Computed values

1. 3-monolayer WS2 film with AbA–BcB–CaC stacking order, notation starts at the bottom, capitals mark anions, subject to a perpendicular field D/ε0, positive when directed upward, structure kept fixed, step is the potential change from the lower vacuum to the upper, net of the bare applied-field drop: HSE06 on r2SCAN+rVV10 geometries (remark: not checked against measurements) potential step ΔV under a vertical field of -2 V/nm -3121.6 mV, potential step ΔV under a vertical field of 0 V/nm -97.0 mV, potential step ΔV under a vertical field of 2 V/nm 2927.3 mV
2. an antiparallel bilayer of MoSe2 on WSe2 in AbA CbC stacking, sites lettered from the bottom, anions in capitals, strained to a common lattice, in an applied vertical field D/ε0, positive upward, atoms held fixed, steps are vacuum above minus below, without the applied field's own drop: HSE06 on r2SCAN+rVV10 geometries (remark: not checked against measurements) potential step ΔV under a vertical field of -2 V/nm -2230.6 mV, potential step ΔV under a vertical field of 0 V/nm -25.9 mV, potential step ΔV under a vertical field of 2 V/nm 2178.4 mV
3. 0°-aligned heterobilayer with a MoS2 bottom layer, a WS2 top layer and the stacking sequence AbA CaC, sites lettered from the bottom, anions in capitals, strained to a common lattice, in an applied vertical field D/ε0, positive upward, atoms held fixed, steps are vacuum above minus below, without the applied field's own drop: HSE06 on r2SCAN+rVV10 geometries (remark: not checked against measurements) potential step ΔV under a vertical field of -2 V/nm -1946.4 mV, potential step ΔV under a vertical field of 0 V/nm 72.8 mV, potential step ΔV under a vertical field of 2 V/nm 2093.3 mV
4. a 4-layer stack of H-MoTe2 in AbA BcB CaC AbA stacking, sites lettered from the bottom, anions in capitals, in an applied vertical field D/ε0, positive upward, atoms held fixed, steps are vacuum above minus below, without the applied field's own drop: r2SCAN+rVV10 (remark: not checked against measurements) potential step ΔV under a vertical field of -2 V/nm -5198.7 mV, potential step ΔV under a vertical field of -1 V/nm -2670.0 mV, potential step ΔV under a vertical field of -0.4 V/nm -1165.6 mV, potential step ΔV under a vertical field of 0 V/nm -157.6 mV, potential step ΔV under a vertical field of 0.4 V/nm 850.4 mV, potential step ΔV under a vertical field of 1 V/nm 2362.3 mV